Computed values

According to r2SCAN+rVV10, the band of the N-H stretch of weakly hydrogen-bonded NH bonded to two Si (2 modes per cell) at the reacting site before the step N-H* + SiH2I2 → N-SiH2I* + HI on (0001) surface of β-Si3N4 bearing 6.0 NH2 and 6.0 NH per square nanometer (1.5 nm² cell) (remark: such values missed their lab check in r2SCAN+rVV10; rough for a hydrogen-bonded group) has a ν_anh (Morse estimate) of 3222 cm^-1.